Crystal & Symmetry & System & Theory & Remark & Result \\
\hline
Al3Ir & P6_3/mmc, #194 & self-supporting film (orientation (10-10), thickness 1.2 nm), conduction along [1-210] at 300 K, 10 layers of atoms, each face ending in aluminum & PBEsol on rescaled r2SCAN geometries & not checked against measurements; partly reconstructed from the ideal cut & width-normalised ballistic conductance for a chemical potential shift of -0.2 eV 5.42 G₀/nm; width-normalised ballistic conductance for a chemical potential shift of -0.1 eV 5.58 G₀/nm; width-normalised ballistic conductance for a chemical potential shift of +0.1 eV 5.71 G₀/nm; width-normalised ballistic conductance for a chemical potential shift of +0.2 eV 5.48 G₀/nm \\
5-layer MoSe2 slab with the stacking sequence AbA-BcB-AbA-CaC-AbA & - & stacking order: bottom → top, anions: uppercase & rev-vdW-DF2 & not checked against measurements & unit-cell parameter frozen at the single-layer value 3.294 Å; out-of-plane potential difference (top minus bottom, in vacuum) 0.1 mV; out-of-plane polarization P_2D (positive upward) 0.001 pC/m \\
nitrided SiO2 on the polar faces of 4H-SiC & - & C atom (bonded to 1 H at 1.09 Å and 3 Si at 1.84 to 1.95 Å; bonded to the added H; 0.8 Å into the 4H-SiC from the interface at the C face (000-1) of 4H-SiC) at interstitial H (charge -1; 0.2 Å into the amorphous SiO2 from the interface at the C face (000-1) of 4H-SiC) in a stack & r2SCAN ΔSCF on HSE06 geometries & atoms' shifts narrowly missed their lab check; one small model of the interface; atoms move off their sites & C 1s binding energy minus its average over interior sites of the 4H-SiC without the defect -0.17 eV \\
gas-phase silylation TaH3Cp2 + SiH4 → TaH3(SiH3)Cp + CpH & - & - & r2SCAN-D4//ωB97X-D3(BJ) & not checked against measurements; the saddle lies below the separated products & activation enthalpy at 298 K relative to the separated reactants on the singlet surface 182.2 kJ mol⁻¹ \\
Ru & P6_3/mmc, #194 & Ar_i migration, highest-D direction, (001) in-plane & r2SCAN+rVV10 + harmonic transition-state theory on rescaled r2SCAN geometries and vibrations & not checked against measurements; the small cell strains the interstitial, raising its energy; the small cell strains the saddle, raising its energy; most of the impurity would be trapped at vacancies, so a measured diffusivity would be lower & log10 of the diffusion coefficient in m²/s at 100 °C -18.9; log10 of the diffusion coefficient in m²/s at 400 °C -13.3; log10 of the diffusion coefficient in m²/s at 800 °C -10.8; diffusion activation energy Q (from the slope of the Arrhenius plot at 400 °C) 0.92 eV; common logarithm of the diffusion frequency factor D₀ in m²/s at 400 °C -6.4 \\
wurtzite AlN & P6_3mc, #186 & (H_i–B_Al) defect complex, charge 0, spin 1/2, about Cs symmetry, nucleus: Al with 4 N at 1.89 to 1.93 Å, 3.13 Å from the atom with the most spin, mean of 2 alike & DD-PBE0 on HSE06 geometries & this charge is never the stable one & aluminum-27 nuclear quadrupole coupling eQV_zz/h 1.91 MHz; N↑ − N↓ in the atom's Voronoi cell 0.012 electrons \\
interstitial H in non-crystalline In-Sn oxide of metal ratio In:Sn = 5:1 & - & charge state -1, H forms a hydroxyl on an O with three In neighbours (2.18, 2.32, 2.38 Å), nearest other O 1.7 Å from H & DFT (r2SCAN) & a learned potential made the glass; this method's wavenumbers just missed their lab check & O-H stretching frequency in the harmonic approximation 3377 1/cm; d(O–H) 0.980 Å; net Bader charge of H 0.59 e \\
a shorted capacitor of tetragonal (P4mm) BaTiO3 (001) on SrO-ended SrRuO3(001) and under Al(001) & - & 17 cation planes thick, ending in TiO2, cubic perovskite SrRuO3 and fcc Al strained to fit the film, abrupt single-domain model, polarized away from the top interface & PBEsol with a finer k-mesh on r2SCAN+rVV10 geometries & the same calculation in HSE06 missed its lab check; an electrode reconstructed; sensitive to spin; carriers spilled into the film in r2SCAN+rVV10, so barriers and fields reflect a pinned band edge, not the interface & conduction-band offset from the electrode Fermi level (P away from the interface) -0.24 eV; n-type SBH (polarization into the interface) 0.12 eV; p-type Schottky barrier with polarisation pointing away from the interface 2.07 eV; hole barrier height for polarization directed toward the interface 1.72 eV \\
amorphous InGaZnO_x (In/Ga/Zn molar ratio 1/1/4) & - & Zn atom (bonded to 5 O at 1.97 to 2.48 Å), quenched structure 6, no defects & HSE06 on r2SCAN geometries & such values missed their lab check; a learned potential made the glass & ⁶⁷Zn C_Q -19.0 MHz \\
rock-salt MgO & - & (F_O–B_Mg) defect complex, charge -1, spin 1/2, about Cs symmetry, nucleus: Mg with 5 O at 2.02 to 2.42 Å and 1 B at 2.25 Å, 2.25 Å from the atom with the most spin & hybrid DFT (HSE06) & - & ²⁵Mg NQCC -11.4 MHz; quadrupole asymmetry parameter 0.44; N↑ − N↓ in the atom's Voronoi cell 0.083 electrons; s-projected spin magnetization within the atom's PAW sphere 0.021 electrons; atomic p spin population ρ_p (PAW sphere) 0.014 electrons; atomic d spin population ρ_d (PAW sphere) 0.005 electrons \\
hydroxylated hexagonal La2O3(0001), with 10.0 OH per nm² & - & C atom (in C5H7O2; bonded to H and 2 C) of reacted acetylacetone (enol) (split into C5H7O2 (on La) and H (on O)), coverage 0.83 per nm² & HSE06 ΔSCF on r2SCAN+rVV10 geometries & its lab check passed, but had no case like this; one of several forms of this termination; the surface is metastable, as it has a lower form; other products may be lower; a little less sure, as it converged slowly & C 1s core-level binding energy (CLBE, from the surface's pre-adsorption vacuum level, aligned to one measured peak) 288.18 eV \\
monoclinic HfO2(001) after fluorination, with 7.6 F atoms/nm² in bridge sites & - & F atom (in ClF2; bonded to Cl; F-Cl 1.65 Å) of reacted ClF3 (split into ClF2 (on O) and F (on Hf)), 0.95 nm⁻² coverage & HSE06 ΔSCF on r2SCAN+rVV10 geometries & its lab check passed, but had no case like this; one of several forms of this termination; the surface is metastable, as it has a lower form; other products may be lower; less sure, as electrons probably drifted into a level that the hole pulls down & F 1s core-level binding energy (CLBE, from the surface's pre-adsorption vacuum level, aligned to one measured peak) 692.76 eV \\
the reaction AlH(CH3)2* → Al(CH3)2* + H* on Al/Ni-terminated NiAl(110) precovered with 2.4 dmap per nm² & - & 1.64 nm² cell, dmap: 1-dimethylamino-2-propoxide & RPBE//rev-vdW-DF2 & the layer has a lower arrangement that the search missed; only an estimate, as no saddle converged; it binds differently on the clean surface; the clean surface's cell may differ in width & ΔΔE_TS (covered − clean, each vs. gas phase) 0.58 eV \\
BN & F-43m & C on N's site next to C on N's site, charge -1, spin 1/2, about C2v symmetry, nucleus: B with 4 N at 1.56 to 1.57 Å, 3.97 Å from the atom with the most spin, mean of 2 alike & DD-PBE0 on HSE06 geometries & - & isotropic hyperfine parameter a for ¹¹B 2.73 MHz; axial part b of the boron-11 hyperfine tensor (where A∥ = a + 2b) 0.98 MHz; boron-11 quadrupole coupling constant (QCC) -0.09 MHz; N↑ − N↓ in the atom's Voronoi cell 0.006 electrons \\
a-Ga-Zn-O (cation ratio Ga:Zn = 5:1) & - & O atom (bonded to 2 Ga; 2.68 Å from the defect) at an O vacancy holding one H (charge +1; as H on metal; the missing O was bonded to 3 Ga; nearest metals Ga at 1.6 Å, Ga at 2.0 Å, Ga at 3.0 Å, Ga at 3.1 Å and Zn at 3.3 Å) & LAK on r2SCAN geometries & such values missed their lab check; a learned potential made the glass; includes a lasting rearrangement of the glass & ¹⁷O quadrupolar coupling constant C_Q -4.69 MHz \\
hafnon (HfSiO4) & - & (H_i–Si_Hf) defect complex, lowest-energy configuration for each charge state & DD-r2SCAN & not checked against measurements & lowest principal elastic dipole moment at charge +1 and E_F = E_v (positive sign: defect expands the lattice) -20.9 eV; elastic dipole P_mid (intermediate eigenvalue, positive for outward expansion of the crystal), charge +1, E_F = VBM -9.6 eV; largest elastic dipole eigenvalue at charge +1, Fermi energy at the valence-band maximum (positive if the lattice expands) 10.8 eV \\
MoCl4 + PH3 → Mo(PH2)Cl3 + HCl (gas-phase protonolysis) & - & - & r2SCAN-D4//ωB97X-D3(BJ) & the same calculation in ωB97M-V missed its lab check on transition metals' reaction enthalpies & molar reaction enthalpy Δ_rH at T = 298 K 63.7 kJ mol⁻¹ \\
an antiparallel bilayer of GaSe-type AlS on PtS2 sliding from AbC AccA to AbC BaaB stacking & - & sites lettered from the bottom, anions in capitals, strained to a common lattice & r2SCAN+rVV10 & not checked against measurements & sliding barrier out of AbC AccA stacking 15.95 meV per unit cell; activation energy for interlayer sliding per unit area from AbC AccA stacking 1.468 meV Å⁻²; activation energy for interlayer sliding from AbC BaaB stacking 14.57 meV per unit cell; theoretical interfacial shear strength for sliding out of AbC AccA stacking 359 MPa \\
MoF6 adsorbed on Si-terminated Mo3Si(110) precovered with 14.8 H per nm² & - & 1.35 nm² cell & rev-vdW-DF2 & - & Bader charge on the adsorbate (net) -1.34 e; work-function difference between the surface with and without the adsorbate 0.61 eV; highest harmonic vibrational frequency of the adsorbate 675 1/cm \\
MoN & Pnma, #62 & vacancy-mediated migration of palladium, replacing molybdenum, paired with a molybdenum vacancy, axes b < c < a, rich limits from the pure elements or spontaneous vacancy formation, competing compounds not considered & RPBE on r2SCAN geometries & the same calculation in r2SCAN missed its lab check; the perfect host can distort, which makes this less sure; a structure wasn't relaxed in its final electronic state; diffusion in real samples may be far faster & activation energy of diffusion with equilibrium vacancies, Mo-rich 2.77 eV; activation energy of diffusion with equilibrium vacancies, N-rich 2.33 eV \\
reaction Ni(iPr-amd)2* → Ni(iPr-amd)* + iPr-amd* on Al-terminated Ni2Al3(10-11) & - & iPr-amd: N,N'-diisopropylacetamidinate & optB88-vdW//rev-vdW-DF2 & the same calculation in rev-vdW-DF2 missed its lab check & activation energy from the adsorbed reactant 0.56 eV; E_a,app (from the gas-phase reactant) -4.84 eV \\
amorphous Al2O3/amorphous InGa3Zn2O8 heterostructure & - & Zn atom (bonded to 3 O at 1.82 to 1.99 Å; 2.8 Å from the defect's centre; 0.2 Å into the amorphous InGa3Zn2O8 from the interface) at an O vacancy (charge +2; 0.2 Å into the amorphous InGa3Zn2O8 from the interface) in a stack & r2SCAN ΔSCF on HSE06 geometries & atoms' shifts narrowly missed their lab check; one small model of the interface; includes a wider rearrangement of the stack & E_B(Zn 2p, with defect) − E_B(Zn 2p, same atom without defect) 1.31 eV \\
gas-phase protolysis Ti(N(CH3)2)3Cp + HI → Ti(N(CH3)2)3I + CpH & - & - & PBE0-D3(BJ)//ωB97X-D3(BJ) & the same calculation in ωB97M-V missed its lab check on activation energies; a far lower saddle may exist & activation enthalpy at 298 K relative to the separated reactants on the singlet surface 82.0 kJ mol⁻¹ \\
a 2-atom Zn cluster on Ag(111) & - & unreacted with the surface & RPBE & the same calculation in r2SCAN+rVV10 missed its lab check & relative energy of the upright or heaped isomer with respect to the flat-lying isomer 0.22 eV \\